Computed values

Na2TiGeO5 (P4/nmm) by r2SCAN → frequency of the strongest IR mode 729 1/cm, intensity of the strongest IR band 1959 km/mol, total integrated IR intensity 5896 km/mol, maximum polar-mode LO frequency ω_LO 927 1/cm